DFT results

| Compound | Space group | Case | Theory | Remark | Result |
|---|---|---|---|---|---|
| orthorhombic perovskite CaTiO3 | - | +1% uniaxial strain along [001] | PBEsol | - | energy relative to the unstrained cell 0.790 meV/atom; uniaxial stress, positive in tension 2.450 GPa |
| ordered Mg0.5Zn0.5O | R3m | +1% biaxial strain in the (10-10) plane | PET-MAD-S 1.6 (machine-learned potential) | - | energy relative to the unstrained cell 1.412 meV/atom; mean in-plane stress, positive in tension 1.938 GPa |
| Co3NiSi4 | R3 | +2% biaxial strain in the (11-20) plane, other dimensions held | GFN1-xTB (tight binding) | - | energy relative to the unstrained cell 9.379 meV/atom; mean in-plane stress, positive in tension 5.871 GPa |
| ordered InGa0.5Al0.5O3 | P-6m2 | +3.6% biaxial strain in the (0001) plane, other dimensions held | MACE-MPA-0 (machine-learned potential) | - | energy relative to the unstrained cell 33.66 meV/atom; mean in-plane stress, positive in tension 11.93 GPa |
| ordered Cd0.2Zn0.8S | R3m | +2% uniaxial strain along [0001] | PET-OMat-S (machine-learned potential) | - | energy relative to the unstrained cell 2.782 meV/atom; uniaxial stress, positive in tension 2.122 GPa |
| CoNiIn2 | P4/mmm | -2.4% biaxial strain in the (001) plane | MACE-MPA-0 (machine-learned potential) | - | energy relative to the unstrained cell 6.410 meV/atom; mean in-plane stress, positive in tension -2.757 GPa |
| GaTe | - | atomically thin sheet, +0.75% biaxial strain in its plane | MACE-MPA-0+D3(BJ) (machine-learned potential) | - | energy relative to the unstrained cell 0.921 meV/atom; mean in-plane stress, positive in tension 0.537 N/m |
| HfTlAlBi2 | P-4m2 | -2.4% biaxial strain in the (100) plane | PET-OMAD-S (machine-learned potential) | - | energy relative to the unstrained cell 6.901 meV/atom; mean in-plane stress, positive in tension -1.506 GPa |
| Lu4CoSn8 | Pmm2 | -0.5% biaxial strain in the (001) plane | MACE-MPA-0 (machine-learned potential) | - | energy relative to the unstrained cell 0.373 meV/atom; mean in-plane stress, positive in tension -0.488 GPa |
| Ge2STe | Cm | +2.4% uniaxial strain along [100] | SevenNet-0 (machine-learned potential) | doubtful: it relaxed to a cell whose proportions differ from the given one's by over 8% | energy relative to the unstrained cell 1.198 meV/atom; uniaxial stress, positive in tension 0.510 GPa |
| Sc5PtSb3 | P6_3/mcm | +1.5% biaxial strain in the (0001) plane | MACE-MPA-0 (machine-learned potential) | - | energy relative to the unstrained cell 5.054 meV/atom; mean in-plane stress, positive in tension 2.437 GPa |
| CoCuSn2 | P-3m1 | -0.8% biaxial strain in the (11-20) plane | PET-OMat-S (machine-learned potential) | - | energy relative to the unstrained cell 0.939 meV/atom; mean in-plane stress, positive in tension -1.053 GPa |
| zinc-blende Si0.5Ge0.5 | - | -1% uniaxial strain along [111] | Tersoff (force field) | - | energy relative to the unstrained cell 1.104 meV/atom; uniaxial stress, positive in tension -1.665 GPa |
| TiVW2N2 | C222_1 | -3% biaxial strain in the (001) plane | PET-OMat-S (machine-learned potential) | - | energy relative to the unstrained cell 27.86 meV/atom; mean in-plane stress, positive in tension -14.05 GPa |
| BiSbTe3 | - | atomically thin sheet, +6% biaxial strain in its plane | PBE+D3 | - | energy relative to the unstrained cell 54.73 meV/atom; mean in-plane stress, positive in tension 3.915 N/m |
| ordered Sn0.125Si0.375Ge0.5 | Amm2 | -1.2% biaxial strain in the (001) plane | PBEsol | - | energy relative to the unstrained cell 2.839 meV/atom; mean in-plane stress, positive in tension -1.603 GPa |
| Mo12Pt2AgAl | P2/m | -1% biaxial strain in the (010) plane | MACE-MPA-0 (machine-learned potential) | - | energy relative to the unstrained cell 4.626 meV/atom; mean in-plane stress, positive in tension -4.820 GPa |
| BaAlGeH | P3m1 | -1.5% uniaxial strain along [0001] | CHGNet 0.3.0 (machine-learned potential) | - | energy relative to the unstrained cell 0.478 meV/atom; uniaxial stress, positive in tension -0.452 GPa |
| rutile GeO2 | P42/mnm | +1.6% uniaxial strain along [100] | SevenNet-l3i5 (machine-learned potential) | - | energy relative to the unstrained cell 1.342 meV/atom; uniaxial stress, positive in tension 2.776 GPa |
| Sn2GeSe3 | P-3m1 | +1.5% biaxial strain in the (10-10) plane | PBE | - | energy relative to the unstrained cell 3.445 meV/atom; mean in-plane stress, positive in tension 1.370 GPa |
| Mn2FeCo | Pmmm | +0.5% biaxial strain in the (001) plane | SevenNet-l3i5 (machine-learned potential) | doubtful: it relaxed to a cell whose proportions differ from the given one's by over 8% | energy relative to the unstrained cell 0.994 meV/atom; mean in-plane stress, positive in tension 2.936 GPa |
| LiBaGaP2 | I-4m2 | -2% uniaxial strain along [001] | PBEsol | - | energy relative to the unstrained cell 2.164 meV/atom; uniaxial stress, positive in tension -1.612 GPa |
| ordered Ge0.375Si0.625 | Amm2 | -2% biaxial strain in the (100) plane | PBEsol | - | energy relative to the unstrained cell 10.01 meV/atom; mean in-plane stress, positive in tension -3.874 GPa |
| nevskite (BiSe) | - | +0.5% biaxial strain in the (0001) plane | GFN1-xTB (tight binding) | - | energy relative to the unstrained cell 0.283 meV/atom; mean in-plane stress, positive in tension 0.363 GPa |
| LiAlSn2O6 | R3 | +1.2% biaxial strain in the (0001) plane | rigid-ion Morse (force field) | - | energy relative to the unstrained cell 3.422 meV/atom; mean in-plane stress, positive in tension 4.287 GPa |
| Ta2PbSiGe4 | P-42m | -1% biaxial strain in the (001) plane | PET-MAD-S 1.6 (machine-learned potential) | - | energy relative to the unstrained cell 0.889 meV/atom; mean in-plane stress, positive in tension -0.520 GPa |
| YGa2AlN4 | Pm | +0.8% biaxial strain in the (001) plane | PET-OMAD-S (machine-learned potential) | - | energy relative to the unstrained cell 1.321 meV/atom; mean in-plane stress, positive in tension 1.953 GPa |
| GeBi2I2 | R-3m | -2.4% biaxial strain in the (0001) plane | PBE+D3(BJ) | - | energy relative to the unstrained cell 8.969 meV/atom; mean in-plane stress, positive in tension -1.805 GPa |
| ordered Ga0.5Al0.5As0.5Sb0.5 | R3m | +1.6% biaxial strain in the (0001) plane, other dimensions held | MACE-MPA-0 (machine-learned potential) | - | energy relative to the unstrained cell 5.601 meV/atom; mean in-plane stress, positive in tension 2.042 GPa |
| MoGeSi | I4mm | +2% biaxial strain in the (001) plane | PBE | - | energy relative to the unstrained cell 14.22 meV/atom; mean in-plane stress, positive in tension 7.631 GPa |
| ordered Cd0.5Zn0.5S | P3m1 | -1% uniaxial strain along [0001] | PBEsol | - | energy relative to the unstrained cell 0.728 meV/atom; uniaxial stress, positive in tension -0.964 GPa |
| Si2GeO6 | C2 | +3% biaxial strain in the (001) plane, other dimensions held | rigid-ion Morse (force field) | - | energy relative to the unstrained cell 5.401 meV/atom; mean in-plane stress, positive in tension 1.968 GPa |